crystal	symmetry	system	method	remark	result
YNbN2O	Pmc2_1	-	HISS	doubtful	electron effective mass m* 1.02 m0
MoCu5 (110)	P4/mmm	thickness t = 9.0 Å	PBEsol	doubtful	electronic DOS in a window of about ±0.2 eV centered on the Fermi energy 0.495 states/eV per atom
Ru2Co3Ni2 (11-20)	R3m	thickness t = 6.4 Å	BEEF-vdW	-	net spin moment 1.0 μ_B/atom
KTe3O6F	R-3	neutral potassium vacancy, relative to the pure elements, supercell of 44 atoms	SevenNet-l3i5 (machine-learned potential)	-	formation energy 3.6 eV
CuCo2As2O8	P-1	germanium on the arsenic site, substituted fraction x = 1/8	HSEsol	doubtful	calculated largest gap near EF 0.997 eV
La3Ir2PtSn3	P31m	bismuth on the tin site, substituted fraction x = 1/9	PBEsol	-	energy of substitution 0.5 eV
MgCdGa7	Imm2	-	HISS	-	electronic DOS in a window of about ±0.4 eV centered on the Fermi energy 0.310 states/eV per atom; excess enthalpy over a mechanical mixture of I4/mmm MgCd8 and I4/mmm MgGa8 12.02 meV per atom
Ti2WRu	P4/mmm	neutral Ru-on-W antisite, 32-atom cell, from the pure elements	vdW-DF2	doubtful: it includes the strain energy of another functional's geometry	formation energy -1.6 eV
Pb5Se2Te3 (100)	Immm	thickness t = 6.7 Å	WC	doubtful: the cells may differ in a second way, such as a distortion that only some of them made, so their differences needn't come from the stated change	calculated direct band gap 0.450 eV
CoPdNi2	P4/mmm	(110) surface, 9.1 Å film	PBEsol+SOC	-	electronic DOS in a window of about ±0.2 eV centered on the Fermi energy 1.308 states/eV per atom; highest spin moment of any atom 1.925 μB; maximum absolute m_orb over all atomic sites 0.111 μB
AgSAsO	P2_1	neutral silver vacancy (site 2 of 2), relative to the pure elements, supercell of 32 atoms	HSE06	doubtful: it includes the strain energy of another functional's geometry	formation energy 1.2 eV
Ta3V2C5	C2/m	-	PBEsol	-	electronic DOS in a window of about ±0.2 eV centered on the Fermi energy 0.348 states/eV per atom; G_VRH 218.3 GPa; E_VRH 531.6 GPa; Poisson's ratio (Voigt–Reuss–Hill average) 0.218; polycrystalline P-wave velocity 7.259 km/s; vt (polycrystal) 4.361 km/s
BaAgAuS2	C2/m	Pb substituting for Au, 1 in 6	r2SCAN	-	energy of substitution 0.7 eV
CaMoO4 (110)	I4_1/amd	thickness t = 5.2 Å	MS1	-	CBM depth below vacuum 3.3 eV
RuPd5GeSi2	Amm2	-	r2SCAN	-	electronic DOS in a window of about ±0.4 eV centered on the Fermi energy 0.444 states/eV per atom
ZrTi2N3	P-3m1	hafnium on the zirconium site, substituted fraction x = 1/8	rVV10	-	electronic DOS in a window of about ±0.4 eV centered on the Fermi energy 0.402 states/eV per atom